DFT results

According to DFT-r2SCAN, ordered K0.5Na0.5TaO3 (space group R3, no. 146) has a formation energy referenced to the R-3 phases of NaTaO3 and KTaO3 of 17.68 meV atom⁻¹.